DFT results

| formula | space group | system | theory | calculated smallest valence-to-conduction band gap at the same k-point [eV] |
|---|---|---|---|---|
| CaYLiS3 | C2/m | - | DFT-HSE06 | 2.694 |
| SrLa2SnO6 | R-3 | -3% uniaxial strain along [11-20] | r²SCAN+SOC | 4.969 |